Calculated properties

Q: What does HISS give for a pair made of a C-for-O substitution and a Li interstitial defect in alpha-quartz SiO$_{2}$ (μ$_{tot}$(q = +2) = 1 μB, μ$_{tot}$(q = +1) = 2 μB, q = +1 in a metastable atomic configuration) (remark: one charge is never the lowest (negative U); the pair isn't bound at some charges; one vibration describes it poorly; from an extrapolated curve; such values missed their lab check)?
A: The S$_{HR}$ in charge state +1, from the geometry of charge state +2 is 170.

Task: estimate the r2SCAN result for In on Hf's site in HfO2 (Pca21) (net spin 2 μB at charge +1 and 1 μB at charge 0) (remark: the same atoms are lower as another defect; one charge would lose its carrier to a band; from an extrapolated curve; such values missed their lab check).
Answer: E$_{rel}$ (q = +1, from the q = 0 geometry) 0.57 eV and S$_{HR}$ in charge state +1, from the geometry of charge state 0 17

Task: estimate the ωB97M-V//r2SCAN+rVV10 result for trisilylamine adsorbed on Si(100)-(2×1), with one F on each dimer atom (coverage 0.85 per nm², reacted: split into Si3NH8F (with F from the surface, unbound) and H (on Si), 1 Si-H bond opened) (remark: not checked against measurements; other products may be lower).
Answer: adsorption energy of the reacted state relative to the gas-phase molecule (negative if exothermic) -1.29 eV

Q: What does HSE06 give for a pair made of a Ga-on-Zn antisite defect and an In-site vacancy in InGaZnO$_{4}$ (P2/m, #10) (cation-ordered structure, In site coordinated by 6 O, average distance 2.19 Å, total magnetic moment 1 μB for q = +1 and 2 μB for q = 0, metastable configuration for q = +1) (remark: may be a broken-symmetry spin state; one charge is never the lowest (negative U); the same atoms are lower as another defect; from an extrapolated curve; such values missed their lab check)?
A: The E$_{rel}$ (q = +1, from the q = 0 geometry) is 1.12 eV and the S$_{HR}$ in charge state +1, from the geometry of charge state 0 is 37.

Q: What does harmonic transition-state theory on rev-vdW-DF2 give for the reaction Ir(CH2CHCH2)(CO)3* + O* → Ir(CH2CHCH)(CO)3* + OH* on Ir(211) precovered with 7.7 O per nm² (1.82 nm² cell) (remark: this method missed its lab check on clean surfaces' barriers; an adsorbed state may be short-lived; it may split as it lands; only an estimate, as no saddle converged; may be too fast, as any rise to the separated fragments isn't counted)?
A: The log10(k$_{f}$/s⁻¹) at 200 °C, per site at unit coverages is 3.1, the log10(k$_{f}$/s⁻¹) at 300 °C, per site at unit coverages is 4.8 and the log10(k$_{f}$/s⁻¹) at 400 °C, per site at unit coverages is 6.0.

Task: estimate the r2SCAN+rVV10 result for the reaction O-TaCl4* + H2O → O-TaCl3(OH)* + HCl (co-reactant's ligand exchange; following O-H* + TaCl5 → O-TaCl4* + HCl; the grafted Ta is bonded to one O and two OH of the surface) on hydroxylated α-Al2O3(0001), with 15.3 bridging OH per nm² (1.37 nm² cell) (remark: this method missed its lab check on barriers; a higher saddle may lie on the way; a lower path may exist).
Answer: activation energy from the adsorbed state 0.93 eV and barrier height measured from the separated reactants 0.15 eV

Q: What does RPBE on r2SCAN geometries give for vacancy-mediated Cd diffusion in OsAl (Pm$\bar{3}$m, #221) (occupying the Al lattice site, associated with a missing Al atom) (remark: not checked against measurements; in the lowest pair an atom of Os has filled the Al vacancy and left its own site empty)?
A: The solute–vacancy binding energy (positive = attractive) is 0.74 eV.